First-principles data

At the CCSD(T)//ωB97X-D3(BJ) level, gas-phase VBr2 fragmenting into VBr and atomic bromine (remark: not checked against measurements) shows a bond dissociation energy at 0 K of 4.27 eV.

At the PBE0-D3(BJ)//ωB97X-D3(BJ) level, the gas-phase dissociation GeCl3(O2CH) → GeCl3 + O2CH (remark: not checked against measurements) shows a bond dissociation energy at 0 K of 3.57 eV.